formula & system & functional & remark & result \\
\hline
elementary step SiHI$_{2}$* → SiI$_{2}$* + H* on the Si termination of Mo$_{3}$Si(110) at 14.8 nm⁻² N precoverage & 1.35 nm² cell & rev-vdW-DF2 & the layer has a lower arrangement that the search missed; the surface itself rearranges; counts from the reactant's rearranged layer; the top may be too high, as its layer is in a higher form than the reactant's; may include a further rebuilding of the surface & length of the breaking Si-H bond in the transition state 1.91 angstrom; transition-state imaginary-mode wavenumber with immobile slab atoms, sign dropped 80 cm⁻¹; q$_{ads}$(TS), net Bader charge -0.47 e; ZPE difference between transition state and initial state -0.05 eV \\
the reaction SiH2Cl* → SiHCl* + H* on Si/Ti-terminated Ti5Si3(0001) & - & rev-vdW-DF2 & the program warned about an electronic state & length of the breaking Si-H bond in the transition state 2.04 angstrom; transition-state imaginary-mode wavenumber with immobile slab atoms, sign dropped 569 cm⁻¹; q$_{ads}$(TS), net Bader charge -1.19 e; ZPE difference between transition state and initial state -0.04 eV \\
dissociation of adsorbed SiH into adsorbed H and Si on Pt(111) & - & rev-vdW-DF2 & - & length of the breaking Si-H bond in the transition state 1.55 angstrom; transition-state imaginary-mode wavenumber with immobile slab atoms, sign dropped 764 cm⁻¹; q$_{ads}$(TS), net Bader charge 1.15 e; ZPE difference between transition state and initial state -0.05 eV \\
splitting of surface-bound SiH$_{3}$Cl into adsorbed SiH$_{2}$Cl and one hydrogen adatom on the silicon-terminated (112) face of tetragonal WSi$_{2}$ precovered with 6.4 bromine atoms per square nanometer & 1.24 nm² cell & rev-vdW-DF2 & the layer has a lower arrangement that the search missed; the surface itself rearranges; the layer rearranges into a higher form than its reference, and a lower one may exist & length of the breaking Si-H bond in the transition state 2.18 angstrom; transition-state imaginary-mode wavenumber with immobile slab atoms, sign dropped 86 cm⁻¹; q$_{ads}$(TS), net Bader charge -0.43 e; ZPE difference between transition state and initial state -0.07 eV \\
decomposition of Si$_{3}$H$_{8}$* into SiH$_{3}$SiHSiH$_{3}$* and H* over the Mo/Si-terminated (110) facet of MoSi$_{2}$ in its tetragonal phase & - & rev-vdW-DF2 & it probably has a faster way to split & length of the breaking Si-H bond in the transition state 2.60 angstrom; transition-state imaginary-mode wavenumber with immobile slab atoms, sign dropped 200 cm⁻¹; q$_{ads}$(TS), net Bader charge -0.74 e; ZPE difference between transition state and initial state -0.03 eV \\
SiH$_{4}$(ad) → SiH$_{3}$(ad) + H(ad) on Co/Si-terminated CoSi(100) precovered with PF$_{3}$ at 4.3 × 10¹⁴ cm⁻² & 1.17 nm² cell & rev-vdW-DF2 & - & length of the breaking Si-H bond in the transition state 2.23 angstrom; transition-state imaginary-mode wavenumber with immobile slab atoms, sign dropped 378 cm⁻¹; q$_{ads}$(TS), net Bader charge 0.03 e; ZPE difference between transition state and initial state -0.06 eV \\
SiH$_{4}$* + Cl* → SiH$_{3}$* + HCl* on Ru(0001) (5.9 Cl/nm² precoverage) & 1.02 nm² cell & rev-vdW-DF2 & - & length of the breaking Si-H bond in the transition state 3.31 angstrom; r(H···Cl) of the newly forming bond in the transition structure 1.31 angstrom; transition-state imaginary-mode wavenumber with immobile slab atoms, sign dropped 249 cm⁻¹; q$_{ads}$(TS), net Bader charge 0.26 e \\
the reaction SiH2C(CH3)(NCH3)2* → SiHC(CH3)(NCH3)2* + H* on Ni/Si-terminated NiSi(010) (axes b < a < c) & - & rev-vdW-DF2 & - & length of the breaking Si-H bond in the transition state 2.36 angstrom; transition-state imaginary-mode wavenumber with immobile slab atoms, sign dropped 569 cm⁻¹; q$_{ads}$(TS), net Bader charge -1.21 e; ZPE difference between transition state and initial state -0.08 eV \\
SiHBr$_{3}$* dissociation to SiBr$_{3}$* + H* over Si-terminated HfSi(210) (lattice constants b < c < a) & - & rev-vdW-DF2 & it probably has a faster way to split & length of the breaking Si-H bond in the transition state 1.74 angstrom; transition-state imaginary-mode wavenumber with immobile slab atoms, sign dropped 10 cm⁻¹; q$_{ads}$(TS), net Bader charge -1.04 e; ZPE difference between transition state and initial state -0.02 eV \\